Calculated properties

1. bare Ru(0001), bis(ethylcyclopentadienyl)ruthenium adsorbed on a full inhibitor layer of benzoic acid (bound by PhCOOH → C7H5O2* + ½ H2; 1.9 per nm²), less one molecule per cell,, 1.57 nm² cell: r2SCAN+rVV10 (remark: the inhibitors move aside, over an unknown barrier) minimum C(molecule)–Ru(surface) distance 2.12 Å, shortest Ru_mol···Ru_surf contact 2.56 Å, height of the precursor Ru atom above the topmost heavy atom of the undisturbed layer 0.0 Å, net molecular charge in the adsorbed state (Bader partitioning) -0.25 e